DFT results

IrRhY2Ge2 (space group Pmc2_1, No. 26)
functional: r²SCAN
real permittivity ε′ at 633 nm: 6.7
imaginary permittivity ε″ at 633 nm: 12

Sc6MnGa2 (space group P-62m)
functional: r²SCAN
real permittivity ε′ at 633 nm: -0.08
imaginary permittivity ε″ at 633 nm: 12

In2PdLi (space group Fm-3m, No. 225)
functional: r²SCAN
real permittivity ε′ at 633 nm: 1.3
imaginary permittivity ε″ at 633 nm: 21

Hf5Rh6Pd (space group Immm)
functional: r²SCAN
real permittivity ε′ at 633 nm: 3.0
imaginary permittivity ε″ at 633 nm: 16

Ir2LaP (space group P6_222, No. 180)
functional: r²SCAN
real permittivity ε′ at 633 nm: 16
imaginary permittivity ε″ at 633 nm: 25

BiY6As3P2 (space group C2/m, No. 12)
functional: r2SCAN+rVV10
real permittivity ε′ at 633 nm: 7.9
imaginary permittivity ε″ at 633 nm: 10

ordered Hf0.5Ti1.5N (space group Amm2, No. 38)
functional: r²SCAN
real permittivity ε′ at 633 nm: 4.8
imaginary permittivity ε″ at 633 nm: 18

NiTa4Si (space group I422, No. 97)
functional: r²SCAN
real permittivity ε′ at 633 nm: 2.6
imaginary permittivity ε″ at 633 nm: 19

AlZn2Pd5 (space group Pbam, No. 55)
functional: r²SCAN
real permittivity ε′ at 633 nm: -11
imaginary permittivity ε″ at 633 nm: 17

Mg6ScCa (space group P-6m2, No. 187)
functional: r²SCAN
real permittivity ε′ at 633 nm: -10
imaginary permittivity ε″ at 633 nm: 12

PdCo2 (space group Fd-3m, No. 227)
functional: r²SCAN
real permittivity ε′ at 633 nm: -0.67
imaginary permittivity ε″ at 633 nm: 25

Ga6YLa (space group P-6m2, No. 187)
functional: r²SCAN
real permittivity ε′ at 633 nm: -13
imaginary permittivity ε″ at 633 nm: 35